DFT results

Within r²SCAN+rVV10, o-Hf$_{0.5}$Zr$_{0.5}$O$_2$ (Pca2₁, polar) ((101) film, 0% biaxial strain, one Hf$_{16}$Zr$_{16}$O$_{64}$ SQS) is found to have a mean Bader charge on Hf atoms of 2.73 e, a mean Bader charge on Zr atoms of 2.69 e and a mean Bader charge on O atoms of -1.36 e.